Computed values

At the rev-vdW-DF2 level, AlH(CH3) adsorbed on Al-terminated θ-CuAl2(001) precovered with 2.2 dmap per nm² (1.83 nm² cell, dmap: 1-dimethylamino-2-propoxide) (remark: this method missed its lab check on clean surfaces; the surface itself rearranges) shows a formation energy (against Al(s) and CH4(g)) of -0.03 eV.

According to HISS, Zn on Hf's site near the interface of amorphous HfO2 on amorphous In3GaZn2O8 (0.1 Å into the amorphous In3GaZn2O8 from interface 1, at a site bonded to 6 O, Fermi level at the VBM of amorphous In3GaZn2O8, against hcp Zn and hcp Hf) (remark: one site in one model; a hybrid's energy for a metal is a doubtful reference; not checked against measurements) has a formation energy (charge 0) of 8.81 eV, a formation energy (charge -1) of 11.19 eV and a formation energy (charge -2) of 12.63 eV.

According to HSE06 (relaxed in HSE06), an O vacancy in amorphous In-Mg oxide (In:Mg = 5:1) (mean over sites, Fermi level at the conduction band minimum, against ½O2) (remark: a learned potential made the glass; not checked against measurements) has a formation energy (charge +2) of 2.25 eV.

At the RPBE//rev-vdW-DF2 level, CN adsorbed on Al/Co-terminated CoAl(110) precovered with 6.6 Al(CH3) per nm² (0.91 nm² cell) (remark: the same calculation in rev-vdW-DF2 missed its lab check on clean surfaces; the program warned about an electronic state) shows a formation energy (against CH4(g), NH3(g) and H2(g)) of 3.18 eV and a change in adsorption energy from the clean surface (positive if weaker) of 0.95 eV.

According to rev-vdW-DF2, CH$_{3}$CHOH adsorbed on CH$_{2}$CHCH$_{2}$-precovered Mo(110) with 2.7 CH$_{2}$CHCH$_{2}$ per nm² (1.12 nm² cell) (remark: this method missed its lab check on clean surfaces) has a formation energy (against CH4(g), H2O(g) and H2(g)) of 1.40 eV and a change in adsorption energy from the clean surface (positive if weaker) of 0.42 eV.

According to RPBE//rev-vdW-DF2, NH$_{2}$ adsorbed on CH$_{2}$CHCH$_{2}$-precovered Ir(111) with 2.9 CH$_{2}$CHCH$_{2}$ per nm² (1.03 nm² cell) (remark: the same calculation in rev-vdW-DF2 missed its lab check on clean surfaces) has a formation energy (against NH3(g) and H2(g)) of 0.54 eV and a change in adsorption energy from the clean surface (positive if weaker) of 0.46 eV.

At the DD-PBE0 level, interstitial Cl in amorphous Ga-Zn-O with an Ga/Zn atomic ratio of 2/1 (at a site where it rests at charge -1 as a chloride ion, with Cl bonded to Zn at 2.25 Å, Ga at 2.55 Å, Fermi level at the conduction band minimum, against ½Cl2) (remark: a learned potential made the glass; not checked against measurements; one site in one model; includes a lasting rearrangement of the glass) shows a formation energy (charge -1) of -1.85 eV.

According to optB88-vdW//rev-vdW-DF2, Si-terminated IrSi(011) (axes b < a < c) with 16.5 Si per nm² preadsorbed plus adsorbed atomic Ir (1.57 nm² cell) (remark: the same calculation in rev-vdW-DF2 missed its lab check on clean surfaces; the surface itself rearranges) has a formation energy (against Ir(s)) of -1.40 eV and a change in adsorption energy from the clean surface (positive if weaker) of -2.49 eV.